First-principles data

Calculations on a Ge dangling bond (backed by two Ge and one O) near the interface of HfO2 on Ge(001) (0.4 Å into the Ge from interface 2, the lower (001) face of Ge against HfO2, total charge 0, reaction: Ge-H → bare Ge + H on a nearby anion) with r2SCAN + harmonic transition-state theory (remark: one path at one site in one model; only H's modes are counted; no tunnelling; not checked against measurements) yield a hydrogen/deuterium rate ratio of the forward reaction at 125 °C of 2.4, a hydrogen/deuterium rate ratio of the forward reaction at 400 °C of 1.8, a reverse H/D kinetic isotope effect at 125 °C of 4.8 and a reverse H/D kinetic isotope effect at 400 °C of 2.6.

With r2SCAN + harmonic transition-state theory, we obtain for a normal Si-Si bond close to the Si(001)/SiO2 interface in model 3 (1.6 Å into the Si from interface 1, total charge 0, reaction: Si-Si + H2S → Si-SH + H-Si) (remark: one path at one site in one model; an end point may not be fully relaxed; more than one step, with one saddle converged; only H's modes are counted, with one too many at the saddle; no tunnelling; not checked against measurements) a hydrogen/deuterium rate ratio of the forward reaction at 125 °C of 1.4 and a hydrogen/deuterium rate ratio of the forward reaction at 400 °C of 1.2.

Calculations on a regular Hf-O bond near the interface of an amorphous HfO2 film on monolayer WSe2 (2.4 Å into the amorphous HfO2 from interface 1, total charge 0, reaction: Hf-O + HF → Hf-F + H-O) with r2SCAN+rVV10 + harmonic transition-state theory (remark: one path at one site in one model; only H's modes are counted, with one too many at the saddle; no tunnelling; not checked against measurements) yield a hydrogen/deuterium rate ratio of the forward reaction at 125 °C of 1.5, a hydrogen/deuterium rate ratio of the forward reaction at 400 °C of 1.2, a reverse H/D kinetic isotope effect at 125 °C of 2.0 and a reverse H/D kinetic isotope effect at 400 °C of 1.5.

Calculations on an O-vacancy center near the interface of a nitrided SiO2 gate dielectric on polar-oriented 4H-SiC (0.6 Å into the amorphous SiO2 from interface 2, the C face, (000-1), of 4H-SiC against nitrided SiO2, total charge 0, reaction: Si-C + H2 → Si-H + H-C) with r2SCAN + harmonic transition-state theory (remark: one path at one site in one model; may include a change elsewhere in the stack; the reactants have a lower arrangement; only H's modes are counted; no tunnelling; not checked against measurements) yield a hydrogen/deuterium rate ratio of the forward reaction at 125 °C of 1.6 and a hydrogen/deuterium rate ratio of the forward reaction at 400 °C of 1.8.

With r2SCAN + harmonic transition-state theory, we obtain for a Si dangling bond (backed by two Si and one Ge, a model of the Pb1 centre) near the interface of SiO2/Si0.75Ge0.25(001) interface with the Si0.75Ge0.25 strained to Si (1.0 Å into the Si0.75Ge0.25 from interface 1, total charge 0, reaction: Si-H + NH3 → Si-NH2 + H2) (remark: one path at one site in one model; the bonds that change differ from those named; an end point may not be fully relaxed; only H's modes are counted, with one too many at the saddle; no tunnelling; not checked against measurements) a hydrogen/deuterium rate ratio of the forward reaction at 125 °C of 1.4, a hydrogen/deuterium rate ratio of the forward reaction at 400 °C of 1.2, a reverse H/D kinetic isotope effect at 125 °C of 0.6 and a reverse H/D kinetic isotope effect at 400 °C of 0.9.

With r2SCAN + harmonic transition-state theory, we obtain for an interfacial Si dangling bond with two Si and one Ge neighbours at SiO2 on Si0.5Ge0.5(001) coherently strained to Si (0.8 Å into the Si0.5Ge0.5 from interface 2, total charge 0, reaction: Si-H + HF → Si-F + H2) (remark: one path at one site in one model; the reactants have a lower arrangement; only H's modes are counted; no tunnelling; not checked against measurements) a hydrogen/deuterium rate ratio of the forward reaction at 125 °C of 3.3 and a hydrogen/deuterium rate ratio of the forward reaction at 400 °C of 2.3.

Calculations on an N vacancy near the interface of Al0.25Ga0.75N strained in-plane to the GaN(0001) lattice (6.2 Å into the GaN from interface 2, the N face, (000-1), of GaN against Al0.25Ga0.75N, total charge +2, reaction: H in the N vacancy → the vacancy + H on a nearby anion) with r2SCAN + harmonic transition-state theory (remark: one path at one site in one model; only H's modes are counted; no tunnelling; not checked against measurements) yield a hydrogen/deuterium rate ratio of the forward reaction at 125 °C of 1.1 and a hydrogen/deuterium rate ratio of the forward reaction at 400 °C of 1.3.

With r2SCAN + harmonic transition-state theory, we obtain for a Si dangling bond (backed by three Si) near the interface of Al2O3 on Si(001) (0.5 Å into the Si from interface 2, the lower (001) face of Si against Al2O3, total charge 0, reaction: Si-H + H2O → Si-OH + H2) (remark: one path at one site in one model; the reactants have a lower arrangement; only H's modes are counted; no tunnelling; not checked against measurements) a hydrogen/deuterium rate ratio of the forward reaction at 125 °C of 4.2 and a hydrogen/deuterium rate ratio of the forward reaction at 400 °C of 2.5.

With r2SCAN + harmonic transition-state theory, we obtain for near-interface regular Hf–O bond, a-HfO2 on a-SiO2 (0.9 Å into the amorphous HfO2 from interface 2, total charge 0, reaction: Hf-O + H2 → Hf-H + H-O) (remark: one path at one site in one model; the bonds that change differ from those named; only H's modes are counted, with one too many at the saddle; no tunnelling; not checked against measurements) a hydrogen/deuterium rate ratio of the forward reaction at 125 °C of 1.0, a hydrogen/deuterium rate ratio of the forward reaction at 400 °C of 1.2, a reverse H/D kinetic isotope effect at 125 °C of 2.2 and a reverse H/D kinetic isotope effect at 400 °C of 1.5.

With r2SCAN + harmonic transition-state theory, we obtain for V_O near the orthorhombic Hf0.5Zr0.5O2(100)/amorphous SiO2 interface (1.8 Å into the orthorhombic Hf0.5Zr0.5O2 from interface 1, total charge +2, reaction: H in the O vacancy + H on a nearby anion → the vacancy + H2) (remark: one path at one site in one model; may include a change elsewhere in the stack; the reactants have a lower arrangement; only H's modes are counted; no tunnelling; not checked against measurements) a hydrogen/deuterium rate ratio of the forward reaction at 125 °C of 2.8 and a hydrogen/deuterium rate ratio of the forward reaction at 400 °C of 2.0.

Calculations on a regular Hf-O bond near the interface of an amorphous HfO2 film on monolayer MoS2 (1.6 Å into the amorphous HfO2 from interface 1, total charge 0, reaction: Hf-O + H2 → Hf-H + H-O) with r2SCAN+rVV10 + harmonic transition-state theory (remark: one path at one site in one model; only H's modes are counted; no tunnelling; not checked against measurements) yield a hydrogen/deuterium rate ratio of the forward reaction at 125 °C of 3.2, a hydrogen/deuterium rate ratio of the forward reaction at 400 °C of 2.3, a reverse H/D kinetic isotope effect at 125 °C of 2.7 and a reverse H/D kinetic isotope effect at 400 °C of 2.1.

Calculations on an O vacancy near the interface of SiO2 on the polar faces of Al0.25Ga0.75N (5.9 Å into the amorphous SiO2 from interface 1, the metal face, (0001), of Al0.25Ga0.75N against SiO2, total charge +1, reaction: among the atoms of Si-H-Si, a step that breaks O-Si and Si-H and forms Ga-O and O-H) with r2SCAN + harmonic transition-state theory (remark: one path at one site in one model; a more direct path may be much lower; may include a change elsewhere in the stack; only H's modes are counted; no tunnelling; not checked against measurements) yield a hydrogen/deuterium rate ratio of the forward reaction at 125 °C of 2.6, a hydrogen/deuterium rate ratio of the forward reaction at 400 °C of 1.9, a reverse H/D kinetic isotope effect at 125 °C of 4.2 and a reverse H/D kinetic isotope effect at 400 °C of 2.4.